Simulation summary

crystal & case & functional & remark & result \\
\hline
non-crystalline Ga-Zn oxide of metal composition Ga:Zn = 2:1 & O atom (neighbours Ga at 1.83 Å (which has 4 O), Ga at 1.83 Å (3 O), Zn at 1.97 Å (4 O); 2.88 Å from the defect) at an O vacancy (charge +1; the missing O was bonded to 2 Ga and 1 Zn; nearest metals Ga at 1.9 Å, Zn at 2.5 Å, Zn at 2.9 Å, Ga at 3.2 Å and Ga at 3.5 Å) & HSE06 on r2SCAN geometries & a learned potential made the glass; this form is never the stable one in HSE06 & integrated s spin density within the atom's PAW sphere 0.009 electrons; on-site p spin magnetisation within the PAW radius 0.064 electrons \\
InGaZnO$_4$ (amorphous, quench rate = 270 K/ps) & O atom (neighbours Ga at 1.89 Å (which has 3 O), In at 2.06 Å (4 O), In at 2.21 Å (6 O); 2.41 Å from the defect) at an O vacancy holding one H (charge 0; as H on metal; the missing O was bonded to 2 In and 1 Ga; nearest metals Ga at 1.9 Å, In at 2.3 Å, Zn at 2.7 Å, In at 2.7 Å and In at 3.6 Å) & HSE06 on r2SCAN geometries & a learned potential made the glass; it may ionize in a larger cell; this form is never the stable one in HSE06 & integrated s spin density within the atom's PAW sphere 0.009 electrons; on-site p spin magnetisation within the PAW radius 0.054 electrons \\
a-InGaZnO (In:Ga:Zn = 1:3:2) & O atom (neighbours Ga at 1.84 Å (which has 3 O), Ga at 1.88 Å (4 O), Zn at 2.02 Å (4 O); 3.26 Å from the defect) at an O vacancy with one H 3.9 Å away (charge 0; as H on metal; the missing O was bonded to 2 Ga and 1 Zn; the metals nearest to the vacant site are Zn at 1.4 Å, Ga at 1.9 Å, Ga at 2.3 Å, Zn at 3.1 Å and Zn at 3.7 Å) & r2SCAN meta-GGA & a learned potential made the glass; this form is never the stable one in HSE06 & integrated s spin density within the atom's PAW sphere 0.004 electrons; on-site p spin magnetisation within the PAW radius 0.053 electrons \\
non-crystalline In-Zn oxide of metal composition In:Zn = 5:1 & H atom (neighbours In at 1.86 Å (which has 4 O), In at 2.17 Å (4 O), In at 2.43 Å (4 O); nearest O at 2.88 and 3.04 Å) at an O vacancy holding one H (charge 0; as H on metal; the missing O was bonded to 3 In; nearest metals In at 2.1 Å, In at 2.1 Å, In at 2.2 Å, In at 3.1 Å and Zn at 3.5 Å) & LAK on r2SCAN geometries & a learned potential made the glass; the structure isn't a minimum in HSE06; it may ionize in a larger cell; this form is never the stable one in HSE06 & integrated s spin density within the atom's PAW sphere 0.010 electrons \\
a-InGaZnO (In:Ga:Zn = 5:1:6) & O atom (neighbours Ga at 1.97 Å (which has 5 O), Zn at 2.01 Å (4 O), In at 2.19 Å (4 O), In at 2.27 Å (4 O); 2.77 Å from the defect) at an O vacancy with one H 3.5 Å away (charge 0; as H on metal; the missing O was bonded to 3 In; the metals nearest to the vacant site are In at 2.0 Å, In at 2.3 Å, In at 2.5 Å, In at 2.8 Å and Zn at 3.4 Å) & HSE06 on r2SCAN geometries & a learned potential made the glass; it may ionize in a larger cell; this form is never the stable one in HSE06 & integrated s spin density within the atom's PAW sphere 0.007 electrons; on-site p spin magnetisation within the PAW radius 0.058 electrons \\
non-crystalline In-Ga oxide of metal composition In:Ga = 1:5 & O atom (neighbours Ga at 1.86 Å (which has 4 O), Ga at 1.98 Å (5 O), In at 2.17 Å (6 O); 2.86 Å from the defect) at an O vacancy with one H 3.0 Å away (charge 0; as H on metal; the missing O was bonded to 3 Ga; the metals nearest to the vacant site are Ga at 1.6 Å, Ga at 1.8 Å, Ga at 2.2 Å, Ga at 3.5 Å and Ga at 3.5 Å) & LAK on r2SCAN geometries & a learned potential made the glass; this form is never the stable one in HSE06 & integrated s spin density within the atom's PAW sphere 0.008 electrons; on-site p spin magnetisation within the PAW radius 0.098 electrons \\
amorphous Ga-Zn oxide (Ga:Zn = 5:1) & Ga atom (neighbours O at 1.84, 1.85, 1.88 and 1.90 Å; nearest metal Ga at 3.08 Å; 4.25 Å from the defect) at an O vacancy holding one H (charge 0; as H on metal; the missing O was bonded to 2 Ga and 2 Zn; nearest metals Zn at 1.8 Å, Ga at 1.9 Å, Ga at 2.0 Å, Zn at 2.2 Å and Ga at 3.3 Å) & HSE06 on r2SCAN geometries & a learned potential made the glass; it may ionize in a larger cell; this form is never the stable one in HSE06 & integrated s spin density within the atom's PAW sphere 0.005 electrons; on-site p spin magnetisation within the PAW radius 0.003 electrons; d contribution to the atomic spin moment inside the PAW sphere 0.001 electrons \\
a-InGaZnO (In:Ga:Zn = 1:1:4) & Zn atom (neighbours O at 1.92, 2.02 and 2.14 Å; H at 1.60 Å; nearest metal Zn at 2.99 Å; 1.6 Å from the defect) at an O vacancy holding one H (charge 0; as H on metal; the missing O was bonded to 1 Ga and 2 Zn; nearest metals Zn at 1.7 Å, Ga at 1.8 Å, Zn at 2.1 Å, Zn at 3.1 Å and Zn at 3.2 Å) & r2SCAN meta-GGA & a learned potential made the glass; it may ionize in a larger cell; this form is never the stable one in HSE06 & integrated s spin density within the atom's PAW sphere 0.009 electrons; on-site p spin magnetisation within the PAW radius 0.014 electrons; d contribution to the atomic spin moment inside the PAW sphere 0.008 electrons \\
amorphous In-Ga-Zn oxide (In:Ga:Zn = 10:1:1) & O atom (neighbours In at 2.09 Å (which has 5 O), In at 2.13 Å (4 O), In at 2.14 Å (5 O), In at 2.43 Å (7 O); 2.78 Å from the defect) at an O vacancy (charge +1; the missing O was bonded to 2 In and 1 Ga; nearest metals In at 1.8 Å, In at 2.2 Å, Ga at 2.8 Å, In at 3.2 Å and In at 3.5 Å) & LAK on r2SCAN geometries & a learned potential made the glass; it may ionize in a larger cell; this form is never the stable one in HSE06 & integrated s spin density within the atom's PAW sphere 0.007 electrons; on-site p spin magnetisation within the PAW radius 0.068 electrons \\
amorphous In-Ga-Zn oxide (In:Ga:Zn = 1:1:2) & Zn atom (neighbours O at 1.97, 1.98, 2.01 and 2.02 Å; nearest metal Zn at 2.89 Å; 5.1 Å from the defect) at an O vacancy with one H 2.2 Å away (charge 0; as H on metal; the missing O was bonded to 2 Ga and 1 Zn; the metals nearest to the vacant site are Ga at 1.9 Å, Zn at 2.5 Å, Ga at 2.7 Å, Zn at 3.1 Å and Zn at 3.2 Å) & r2SCAN meta-GGA & a learned potential made the glass; this form is never the stable one in HSE06 & integrated s spin density within the atom's PAW sphere 0.004 electrons; on-site p spin magnetisation within the PAW radius 0.003 electrons; d contribution to the atomic spin moment inside the PAW sphere 0.002 electrons \\
non-crystalline Ga-Zn oxide of metal composition Ga:Zn = 1:5 & Zn atom (neighbours O at 1.96, 2.00 and 2.09 Å; nearest metal Zn at 2.75 Å; 2.11 Å from the defect) with the most spin in its sphere at an O vacancy holding one H (charge 0; as H on metal; the missing O was bonded to 4 Zn; nearest metals Zn at 2.0 Å, Zn at 2.0 Å, Zn at 2.1 Å, Zn at 2.3 Å and Zn at 3.5 Å) & LAK on r2SCAN geometries & a learned potential made the glass; it may ionize in a larger cell; this form is never the stable one in HSE06 & integrated s spin density within the atom's PAW sphere 0.077 electrons; on-site p spin magnetisation within the PAW radius 0.057 electrons; d contribution to the atomic spin moment inside the PAW sphere 0.006 electrons \\
a-InGaZnO (In:Ga:Zn = 2:3:1) & O atom (neighbours Ga at 1.87 Å (which has 4 O), In at 2.09 Å (4 O), In at 2.14 Å (5 O); 2.57 Å from the defect) at an O vacancy with one H 3.3 Å away (charge 0; as H on metal; the missing O was bonded to 2 In, 1 Ga and 1 Zn; the metals nearest to the vacant site are In at 1.9 Å, In at 2.0 Å, In at 2.6 Å, In at 2.8 Å and Ga at 3.4 Å) & LAK on r2SCAN geometries & a learned potential made the glass; this form is never the stable one in HSE06 & integrated s spin density within the atom's PAW sphere 0.007 electrons; on-site p spin magnetisation within the PAW radius 0.074 electrons \\
non-crystalline In-Ga oxide of metal composition In:Ga = 1:1 & In atom (neighbours O at 2.06, 2.10, 2.16, 2.22 and 2.29 Å; nearest metal Ga at 2.84 Å; 2.72 Å from the defect) at an O vacancy holding one H (charge 0; as H on metal; the missing O was bonded to 3 In and 1 Ga; nearest metals Ga at 1.7 Å, In at 2.2 Å, In at 2.7 Å, In at 2.8 Å and Ga at 3.5 Å) & LAK on r2SCAN geometries & a learned potential made the glass; this form is never the stable one in HSE06 & integrated s spin density within the atom's PAW sphere 0.022 electrons; on-site p spin magnetisation within the PAW radius 0.025 electrons; d contribution to the atomic spin moment inside the PAW sphere 0.011 electrons \\
a-InGaZnO (In:Ga:Zn = 2:1:2) & In atom (neighbours O at 2.11, 2.11, 2.12, 2.21 and 2.24 Å; nearest metal Ga at 2.97 Å; 4.84 Å from the defect) at an O vacancy with one H 3.3 Å away (charge 0; as H on metal; the missing O was bonded to 1 In, 1 Ga and 1 Zn; the metals nearest to the vacant site are In at 1.7 Å, Zn at 2.1 Å, In at 2.2 Å, Ga at 3.4 Å and In at 3.5 Å) & LAK on r2SCAN geometries & a learned potential made the glass; this form is never the stable one in HSE06 & integrated s spin density within the atom's PAW sphere 0.002 electrons; on-site p spin magnetisation within the PAW radius 0.001 electrons; d contribution to the atomic spin moment inside the PAW sphere 0.001 electrons \\
a-InGaZnO (In:Ga:Zn = 1:3:6) & O atom (neighbours Zn at 2.06 Å (which has 4 O), Zn at 2.08 Å (5 O), In at 2.11 Å (5 O), In at 2.14 Å (4 O); 2.78 Å from the defect) at an O vacancy holding one H (charge 0; as H on metal; the missing O was bonded to 3 In and 1 Zn; nearest metals Zn at 2.3 Å, In at 2.3 Å, In at 2.3 Å, In at 2.6 Å and In at 3.0 Å) & LAK on r2SCAN geometries & a learned potential made the glass; it may ionize in a larger cell; this form is never the stable one in HSE06 & integrated s spin density within the atom's PAW sphere 0.007 electrons; on-site p spin magnetisation within the PAW radius 0.046 electrons \\
non-crystalline In-Ga oxide of metal composition In:Ga = 1:2 & In atom (neighbours O at 2.07, 2.07, 2.11, 2.12 and 2.42 Å; nearest metal Ga at 3.16 Å; 4.35 Å from the defect) at an O vacancy with one H 2.4 Å away (charge 0; as H on metal; the missing O was bonded to 2 In and 1 Ga; the metals nearest to the vacant site are Ga at 1.7 Å, In at 2.0 Å, In at 2.6 Å, In at 3.1 Å and Ga at 3.5 Å) & r2SCAN meta-GGA & a learned potential made the glass; this form is never the stable one in HSE06 & integrated s spin density within the atom's PAW sphere 0.003 electrons; on-site p spin magnetisation within the PAW radius 0.001 electrons; d contribution to the atomic spin moment inside the PAW sphere 0.001 electrons \\
a-InGaZnO (In:Ga:Zn = 4:1:1) & O atom (neighbours In at 2.11 Å (which has 5 O), In at 2.11 Å (4 O), In at 2.13 Å (6 O), Zn at 2.23 Å (3 O); 2.64 Å from the defect) at an O vacancy with one H 2.9 Å away (charge 0; as H on metal; the missing O was bonded to 3 In and 1 Zn; the metals nearest to the vacant site are In at 2.1 Å, In at 2.2 Å, Zn at 2.3 Å, In at 2.3 Å and In at 3.6 Å) & LAK on r2SCAN geometries & a learned potential made the glass; it may ionize in a larger cell; this form is never the stable one in HSE06 & integrated s spin density within the atom's PAW sphere 0.009 electrons; on-site p spin magnetisation within the PAW radius 0.041 electrons \\
non-crystalline In-Zn oxide of metal composition In:Zn = 1:1 & In atom (neighbours O at 2.06, 2.14, 2.21, 2.25 and 2.26 Å; nearest metal Zn at 3.01 Å; 3.97 Å from the defect) at an O vacancy with one H 2.7 Å away (charge 0; as H on metal; the missing O was bonded to 2 In and 1 Zn; the metals nearest to the vacant site are In at 1.7 Å, Zn at 2.1 Å, In at 2.2 Å, In at 3.1 Å and Zn at 3.7 Å) & HSE06 on r2SCAN geometries & a learned potential made the glass; this form is never the stable one in HSE06 & integrated s spin density within the atom's PAW sphere 0.002 electrons; on-site p spin magnetisation within the PAW radius 0.001 electrons; d contribution to the atomic spin moment inside the PAW sphere 0.001 electrons \\
non-crystalline In-Ga oxide of metal composition In:Ga = 2:1 & In atom (neighbours O at 2.07, 2.11 and 2.14 Å; nearest metal Ga at 3.01 Å; 2.21 Å from the defect) with the most spin in its sphere at an O vacancy holding one H (charge 0; as H on metal; the missing O was bonded to 2 In and 2 Ga; nearest metals Ga at 1.9 Å, Ga at 2.1 Å, In at 2.2 Å, In at 2.6 Å and Ga at 3.4 Å) & LAK on r2SCAN geometries & a learned potential made the glass; the structure isn't a minimum in HSE06; it may ionize in a larger cell; this form is never the stable one in HSE06 & integrated s spin density within the atom's PAW sphere 0.157 electrons; on-site p spin magnetisation within the PAW radius 0.082 electrons; d contribution to the atomic spin moment inside the PAW sphere 0.005 electrons \\
amorphous In-Ga-Zn oxide (In:Ga:Zn = 1:2:1) & H atom (neighbours Ga at 1.59 Å (which has 3 O), Zn at 1.78 Å (3 O); nearest O at 2.15 and 2.53 Å) at an O vacancy with one H 3.4 Å away (charge 0; as H on metal; the missing O was bonded to 1 In, 2 Ga and 1 Zn; the metals nearest to the vacant site are In at 1.8 Å, Zn at 2.0 Å, Ga at 2.5 Å, Ga at 3.2 Å and Ga at 3.3 Å) & HSE06 on r2SCAN geometries & a learned potential made the glass; this form is never the stable one in HSE06 & integrated s spin density within the atom's PAW sphere -0.001 electrons \\
amorphous In2O3 & O atom (neighbours In at 2.14 Å (which has 5 O), In at 2.21 Å (6 O), In at 2.37 Å (6 O), In at 2.46 Å (5 O), In at 2.65 Å (4 O); 2.51 Å from the defect) at an O vacancy holding one H (charge 0; as H on metal; the missing O was bonded to 4 In; nearest metals In at 2.4 Å, In at 2.5 Å, In at 2.5 Å, In at 2.5 Å and In at 2.6 Å) & HSE06 on r2SCAN geometries & a learned potential made the glass; it may ionize in a larger cell; this form is never the stable one in HSE06 & integrated s spin density within the atom's PAW sphere 0.007 electrons; on-site p spin magnetisation within the PAW radius 0.088 electrons \\
a-InGaZnO (In:Ga:Zn = 2:1:1) & H atom (neighbours Ga at 1.73 Å (which has 3 O), In at 1.91 Å (3 O); nearest O at 2.58 and 2.66 Å) at an O vacancy holding one H (charge 0; as H on metal; the missing O was bonded to 2 In and 1 Ga; nearest metals In at 1.7 Å, Ga at 2.0 Å, In at 2.2 Å, Zn at 3.8 Å and In at 3.9 Å) & HSE06 on r2SCAN geometries & a learned potential made the glass; it may ionize in a larger cell; this form is never the stable one in HSE06 & integrated s spin density within the atom's PAW sphere 0.055 electrons \\
a-InGaZnO (In:Ga:Zn = 3:2:1) & In atom (neighbours O at 2.05, 2.22, 2.29, 2.36, 2.42 and 2.51 Å; nearest metal Zn at 3.04 Å; 2.57 Å from the defect) with the most spin in its sphere at an O vacancy holding one H (charge 0; as H on metal; the missing O was bonded to 4 In; nearest metals In at 2.1 Å, In at 2.1 Å, In at 2.1 Å, In at 2.6 Å and In at 2.9 Å) & LAK on r2SCAN geometries & a learned potential made the glass; it may ionize in a larger cell; this form is never the stable one in HSE06 & integrated s spin density within the atom's PAW sphere 0.095 electrons; on-site p spin magnetisation within the PAW radius 0.060 electrons; d contribution to the atomic spin moment inside the PAW sphere 0.006 electrons \\
amorphous In-Ga-Zn oxide (In:Ga:Zn = 5:1:3) & In atom (neighbours O at 2.04, 2.09, 2.10, 2.15 and 2.15 Å; nearest metal In at 3.08 Å; 2.69 Å from the defect) at an O vacancy with one H 2.3 Å away (charge 0; as H on metal; the missing O was bonded to 3 In and 1 Zn; the metals nearest to the vacant site are In at 1.9 Å, In at 2.0 Å, In at 2.7 Å, Zn at 2.7 Å and In at 3.4 Å) & r2SCAN meta-GGA & a learned potential made the glass; the structure isn't a minimum in HSE06; this form is never the stable one in HSE06 & integrated s spin density within the atom's PAW sphere -0.001 electrons; on-site p spin magnetisation within the PAW radius -0.001 electrons; d contribution to the atomic spin moment inside the PAW sphere 0.001 electrons \\